* Ba1 Hf2 O6 Sr1 (P4/mmm, no. 123), +1.5% equibiaxial strain in (001): PET-MAD-S 1.6+D3(BJ) (machine-learned potential) strain energy per atom 7.453 meV atom⁻¹, average of the two in-plane principal stresses (tension taken as positive) 5.468 GPa
* FeRhPtAl (Pmmm), +1% uniaxial strain along [010]: PET-OMat-S (machine-learned potential) strain energy per atom 0.733 meV atom⁻¹, σ_uniaxial (tensile > 0) 1.663 GPa
* CuI-V, [110] axis strained uniaxially by -2%: optB88-vdW strain energy per atom -0.272 meV atom⁻¹, σ_uniaxial (tensile > 0) 0.143 GPa
* Sc2Ni2SnS (R3m), +2% biaxial strain in the (0001) plane, other dimensions held: DFT (PBEsol) strain energy per atom 9.405 meV atom⁻¹, average of the two in-plane principal stresses (tension taken as positive) 4.448 GPa
* 4H-Ag, [0001]–[11-20] shear strain: +3%: PET-OMAD-S (machine-learned potential) strain energy per atom 1.841 meV atom⁻¹, shear component of the stress tensor 1.129 GPa
* YSc2InN4 (R-3m), -1.2% uniaxial strain along [0001]: PET-MAD-S 1.6+D3(BJ) (machine-learned potential) strain energy per atom 1.802 meV atom⁻¹, σ_uniaxial (tensile > 0) -4.037 GPa
* C8 Si7 Sn1 (P3m1, no. 156), [0001] axis strained uniaxially by -1%: GFN1-xTB (tight binding) strain energy per atom 1.495 meV atom⁻¹, σ_uniaxial (tensile > 0) -4.175 GPa
* W4GaS8 (F-43m), -0.75% biaxial strain in the (001) plane: DFT (PBE) strain energy per atom 1.121 meV atom⁻¹, average of the two in-plane principal stresses (tension taken as positive) -1.290 GPa
* Mg5 O7 Zn2 (R-3m, no. 166), [11-20] axis strained uniaxially by +4.5%: DFT (PBEsol) strain energy per atom 14.15 meV atom⁻¹, σ_uniaxial (tensile > 0) 10.46 GPa
* Mg1 S2 Se1 Zn2 (P3m1, no. 156), +3% biaxial (0001) strain at constant perpendicular cell length: PET-OMAD-S+D3(BJ) (machine-learned potential) strain energy per atom 17.59 meV atom⁻¹, average of the two in-plane principal stresses (tension taken as positive) 4.268 GPa
* Ge4 N8 Si1 Sn1 (Pm, no. 6), uniaxial strain ∥ [100]: -2.4%, transverse dimensions constant: DFT (PBEsol) (remark: doubtful) strain energy per atom 5.120 meV atom⁻¹
* Mo1 N2 Ti1 (P-3m1, no. 164), [1-100] axis strained uniaxially by +1%: MACE-MPA-0 (machine-learned potential) strain energy per atom 1.350 meV atom⁻¹, σ_uniaxial (tensile > 0) 4.315 GPa
* O6 Pb1 Sn5 (P4mm, no. 99), +3% equibiaxial strain in (001): rev-vdW-DF2 (remark: doubtful) strain energy per atom 14.17 meV atom⁻¹
* Li1 Mg7 (P-6m2, no. 187), -1% equibiaxial strain in (0001): MEAM (force field) strain energy per atom 0.981 meV atom⁻¹, average of the two in-plane principal stresses (tension taken as positive) -0.707 GPa
* Nb3 Se7 Te1 W1 (P3m1, no. 156), -0.75% equibiaxial strain in (0001): PBE+D3(BJ) strain energy per atom 1.574 meV atom⁻¹, average of the two in-plane principal stresses (tension taken as positive) -1.363 GPa
* Ge1 O4 Si1 (Cmmm, no. 65), uniaxial strain ∥ [001]: +2%, transverse dimensions constant: PBE+D3(BJ) strain energy per atom 5.906 meV atom⁻¹, σ_uniaxial (tensile > 0) 11.11 GPa